Calculated properties

A surface Ge atom (bonded to 3 Si, and to B of the adsorbate; 0.4 Å below the adsorbate-free surface's top heavy atom) beside reacted BF3 (split into BF2 (on Ge) and F (on Si)) on clean Si0.5Ge0.5(100)-p(2×2) with buckled dimers (coverage = 0.82/nm2) was studied in r2SCAN ΔSCF on r2SCAN+rVV10 geometries (remark: its lab check passed, but had no case like this; one random arrangement of the alloy; a 3p hole stands in for the 3d one; other products may be lower), where its Ge 3d5/2 binding energy (referenced to the vacuum level of the adsorbate-free surface, calibrated to one measured line) equals 34.06 eV, its Ge 3d5/2 core-level shift with respect to the substrate line equals 0.14 eV, its initial-state part of BE(Ge 3d5/2) − BE(substrate Ge 3d5/2) equals -0.05 eV and its Ge 3d5/2 core-level shift from the substrate line (final-state part only) equals 0.19 eV.